With HSE06, we obtain for the (1 0 -1) C1 Gd3 I3 surface in P21/m (top layer 2 I, then Gd, from the bulk band edges) an IP of 3.57 eV. With r2SCAN+rVV10 with HSE06 band edges, we obtain for Br on S's site in 1T-PtS2 in P-3m1 a (+1/0) thermodynamic transition level above the valence band edge of 0.98 eV and a (+1/0) thermodynamic transition level below the conduction band edge of 0.24 eV. Calculations on the (0 1 0) Ca2 In1 O6 Rh1 surface in P21/c (top layer O, then O and Ca) with r2SCAN yield a surface formation energy of 1.31 J/m^2. With HSE06, we obtain for the (100) surface of Sr2CaBN3 in P4/mmm (ending in half a plane of Sr2N over CaBN2, from the bulk band edges) (remark: The ionisation energy lies outside the usual range, so it may be wrong) an EA of -0.10 eV. Calculations on the (3 3 -1) Hf2 S3 surface in Cc (top layer Hf2 S3, then Hf2 S3) with r2SCAN yield an E_vac − E_F of 4.38 eV. Calculations on Pt on the Al site in wurtzite aluminum nitride with r2SCAN with HSE06 band edges yield a 300 K emission peak width (FWHM) for capture of a VBM hole by the -1 charge state of 0.53 eV. Calculations on the (0 1 2) B4 Fe1 Mn3 surface in Pm (top layer 2 B, then 2 Mn) with r2SCAN yield an E_vac − E_F of 4.85 eV. With r2SCAN, we obtain for a neutral vacant F site in Ag1 F1 Sr1 Te1 in P4/nmm (F-rich conditions) a formation enthalpy of 6.62 eV. Calculations on the (1 1 1) B4 Ca2 Ir5 surface in Fmmm (top layer half a plane of Ir, then Ca) with r2SCAN yield an E_vac − E_F of 3.78 eV. Calculations on Eu on the Mg site in Mg3 Se1 Te2 in Cc (4a site, fractional coordinates 0, 0.07, 0, growth limit where the defect forms most readily) with r2SCAN+rVV10 with HSE06 band edges yield a defect formation energy at mid-gap of 1.15 eV. With HSE06, we obtain for the (1 0 2) surface plane of Ba2Si3O8 (dibarium trisilicate) in P21 (top layer 2 Ba, then 2 O and 2 O, from the bulk band edges) an EA of -1.22 eV. Calculations on a vacant Mg site in Cd3 Mg2 S4 Te1 in I-4m2 with r2SCAN+rVV10 with HSE06 band edges (remark: further charges may be stable) yield a spectral width of the emission at T = 300 K (e⁻ capture, initial q = -1) of 0.41 eV. With r2SCAN, we obtain for a neutral vacant O site in wurtzite beryllium oxide (O-rich conditions) an E_f (unrelaxed) of 8.05 eV and a change in total magnetization of 0.0 μB. Calculations on the (0 1 0) O4 W1 Y1 surface in Cmmm (top layer O, then YWO2) with r2SCAN+U yield an E − E_VBM of occupied surface states of 1.06 eV, an offset of the empty surface band minimum below the bulk CBM of 0.14 eV and a directionally averaged tensile surface stress of 1.5 N/m. With r2SCAN with HSE06 band edges, we obtain for a vacant Al site in Al3 Ga1 P4 in P-43m (at the chemical potential limit most favorable to the defect) (remark: further charges may be stable) a defect formation energy at mid-gap of 3.72 eV. With r2SCAN+rVV10, we obtain for Ba1 F10 Te2 in C2/c an energy of exfoliation of 27.7 meV/Å², an exfoliation energy of 51 meV per atom and a monolayer ionization potential of 7.88 eV.